Calculated properties

crystal; symmetry; case; method; theoretical electronic band gap [eV]
K2TiF6; P-3m1; +3% shear strain between [11-20] and [1-100]; HSEsol; 7.10